First-principles data

Within hybrid DFT (HSE06), RhCo2NiAg2 (P1) (remark: doubtful: it includes the strain energy of another functional's geometry) is found to have an energy of mixing ΔE_mix (reference states: RhCo3Ag2 and RhNi3Ag2, both in space group Cm) of -16.25 meV per atom.

Within TM, Ca substituting for Mg (Ca_Mg) in MgHf2Zr (P4mm) (1/9 substitution) (remark: doubtful: it includes the strain energy of another functional's geometry) is found to have a substitution energy E_sub of 0.98 eV.

Cr2MoAu12 (I4/m) was studied in DFT (LDA), where its N(E) within ~0.4 eV of E_F equals 0.676 states/eV per atom, its spin polarization around the Fermi energy equals 46.94 % and its largest local magnetic moment (spin contribution) equals 3.461 Bohr magnetons.

P substituting for Te (P_Te) (site 2 of 2) in Sn6S2SeTe3 (C2/m) (1/9 substitution) was studied in r2SCAN+rVV10 (remark: doubtful: the cells may differ in a second way, such as a distortion that only some of them made, so their differences needn't come from the stated change), where its substitution energy E_sub equals 0.61 eV.

Within r2SCAN+D3(BJ), Au substituting for Bi (Au_Bi) (site 2 of 3) in tsumoite (bismuth monotelluride) (1/18 substitution) is found to have an a of 4.386 angstrom, a c-axis lattice parameter of 24.50 angstrom, a mean dopant-site bond length (CN = 6) of 2.984 angstrom and a change in cell volume per atom of -1.964 %.

Within r2SCAN+rVV10, a neutral missing Fe atom (v_Fe) in FeZrF6 (Fm-3m) (periodic cell with 32 atoms) is found to have a spin polarization around the Fermi energy of -100 %, a total magnetic moment per cell of 14 Bohr magnetons and a largest local magnetic moment (spin contribution) of 4.032 Bohr magnetons.

Within PET-OMAD-S (machine-learned potential), the Mg4Sc5Rh (101) surface (P4/mmm) (9.6 Å thick) is found to have a surface energy per unit area of 1.17 J/m2.

Within optB88-vdW, Sn substituting for Cu (Sn_Cu) in Pt7Cu (Fm-3m) (1/4 substitution) (remark: doubtful) is found to have a N(E) within ~0.4 eV of E_F of 1.097 states/eV per atom.

the NbNiGe (100) surface (Pnma) (12.5 Å thick) was studied in optB86b-vdW (remark: doubtful: it includes the strain energy of another functional's geometry), where its surface energy per unit area equals 2.80 J/m2.

Within HISS, Ag2SnSeTe2 (Cm) is found to have a calculated widest band gap in the vicinity of the Fermi level of 0.791 eV and a calculated HOMO-LUMO gap of 0.791 eV.

MnPbTeO6 (P312) was studied in PBEsol+SOC (remark: not the ground state), where its magnetic moment per atom equals 0.33 Bohr magnetons per atom.

Within hybrid DFT (HSE06), Bi substituting for S (site 1 of 4) in RbSbS2 (P-1) (1 in 16) is found to have an a of 6.744 angstrom, a b-axis length of 6.596 angstrom, a c-axis lattice parameter of 12.45 angstrom, a ⟨d_NN⟩ at the dopant site of 2.917 angstrom and a change in cell volume per atom of 2.929 %.

Within vdW-DF, Fe2ZnAl (I4/mmm) is found to have a N(E) within ~0.4 eV of E_F of 0.709 states/eV per atom, a spin polarization around the Fermi energy of -56.37 % and a largest local magnetic moment (spin contribution) of 2.121 Bohr magnetons.

The (110) surface of HfNi8 (I4/mmm) (10.7 Å film) was studied in PET-OMat-S (machine-learned potential), where its surface energy per unit area equals 2.29 J/m2.

Within HSE06@PBE, an atomically thin sheet of Ge2Sb2Se5 (P-3m1) (2L) is found to have an ionization potential of 5.10 eV.

Within hybrid DFT (HSE06), Sb substituting for Cd (Sb_Cd) (site 2 of 2) in Cd2HgZn3Se6 (P3m1) (with 25% antimony) (remark: doubtful: the moment doesn't fit the electron count, so bands are partly filled on this k-mesh) is found to have a calculated HOMO-LUMO gap of 0.000 eV, a total magnetic moment per cell of 0.778 Bohr magnetons and a largest local magnetic moment (spin contribution) of 0.268 Bohr magnetons.

Within DFT (PBEsol), CrIr2 (Cmcm) is found to have a ΔE_f of -0.22 eV per atom.

Within rMS-RPBEl, Cr substituting for W (Cr_W) in TaWMoP3 (R3) (1/4 substitution) is found to have a N(E) within ~0.4 eV of E_F of 0.465 states/eV per atom.

Within hybrid DFT (HSE06), the Ni4ZnAl (100) surface (C2/m) (11.5 Å thick) is found to have a WF of 4.26 eV.

Within PET-OMat-S (machine-learned potential), TaNb3As2P2 (Cm) is found to have a G_H of 98.38 GPa, an E_VRH of 248.8 GPa, a Poisson's ratio (Voigt–Reuss–Hill average) of 0.265, a longitudinal wave speed c_L in a polycrystal of 6.116 km s⁻¹, a transverse wave speed c_T in a polycrystalline solid of 3.460 km s⁻¹ and a Debye temperature from elastic constants of 445.9 K.

Within PET-MAD-S 1.6 (machine-learned potential), the Cd3Zn2S2Se3 (11-20) surface (R3m) (6.1 Å thick) is found to have a surface energy per unit area of 0.40 J/m2.

Zr2Ti3O5 (C2/m) was studied in MACE-MPA-0 (machine-learned potential), where its bulk modulus B equals 167 GPa.

A neutral missing K atom (v_K) in potassium pentaselenide (C2/m) (28-atom simulation cell, K-rich chemical potentials) was studied in DFT (r2SCAN), where its defect formation energy equals 3.06 eV.

MgCdTe2 (Cm) was studied in DFT (r2SCAN), where its harmonic mean of the directional hole effective masses equals 0.344 m0, its G_H equals 13.89 GPa, its E_VRH equals 37.27 GPa, its Poisson's ratio (Voigt–Reuss–Hill average) equals 0.342, its longitudinal wave speed c_L in a polycrystal equals 3.498 km s⁻¹ and its transverse wave speed c_T in a polycrystalline solid equals 1.715 km s⁻¹.